{"formula": "As2Cu2U", "sg": "#164", "xc": "HSEsol", "total magnetic moment per atom [μ_B/atom]": 0.40}
{"formula": "Ca5MnSe6", "sg": "#12", "xc": "hybrid DFT (HSE06)", "total magnetic moment per atom [μ_B/atom]": 0.42}